With PBE0-1/3, we obtain for Li₉NTe₃ (Pm-3m) a calculated band gap of 3.79 eV.
With BLYP, we obtain for Fe₄MnPt₃ (Pm) (biaxial ε_∥ = +2%, (001) plane) a magnetic moment of 0.00 μB per atom.
With GGA-PBEsol, we obtain for Pb2CoWO6 (Fm-3m) a volume of 12.4 Å³ per atom.
Calculations on Mn2Rh3P (P-3m1) with PET-OMat-S (machine-learned potential) yield a volume of 13.6 Å³ per atom.
With GGA-PBEsol, we obtain for Fe₅MnPt₆ (Cmmm) (remark: not the ground state) a lowest optical phonon at the zone centre (negative if imaginary) of 76.89 cm⁻¹.
With r²SCAN, we obtain for GdKS₂ (R-3m) a formation energy of -2.15 eV per atom.
Calculations on LiO₆Pb₂Ti (R3) (uniaxial [1-100] strain of +1.5%) with SevenNet-0 (machine-learned potential) yield a volume of 13.1 Å³ per atom.
With r²SCAN, we obtain for TaNb5C6 (Amm2) (on the lattice of TaNb5N6) a mean distance to the nearest neighbour of 2.227 Å and a mean distance from the C site to its 6 nearest neighbours of 2.230 Å.
With rVV10, we obtain for BrNO (Pnma) (remark: doubtful) a lattice constant b of 3.704 Å and a mean distance from the Br site to its first shell of neighbours of 2.633 Å.
Calculations on AgSnSr₂ (P2₁/m) with PET-OMat-S (machine-learned potential) yield a lowest optical phonon at the zone centre (negative if imaginary) of 48.37 cm⁻¹.
Calculations on ordered Hf₂Pt₂In₀.₅Ga₀.₅Sb (I-4) with r²SCAN yield an onset of strong absorption (10 per μm) of 1.967 eV, a reflectance at 589 nm of 47.24 %, a refractive index at 589 nm of 5.269, an extinction coefficient at 589 nm of 0.802, a refractive index at 193 nm of 2.250 and an extinction coefficient at 193 nm of 2.474.
Calculations on ordered Ti₂IrSi₁.₅Ge₀.₅ (Amm2) with PBEsol+DMFT yield a calculated band gap of 0.00 eV.